DFT results

[r2SCAN+rVV10] La₆NiSn₂(111) slab [Fm3̄m, no. 225], film 17.6 angstroms in thickness: density of states within about 0.2 eV of the Fermi level = 1.057 states/eV per atom
[DFT-HSE06] BeZnS2, (010) film, about 12 Å thick ({10-10} on the underlying hexagonal axes), with Se for the outermost S: electron affinity = 2.50 eV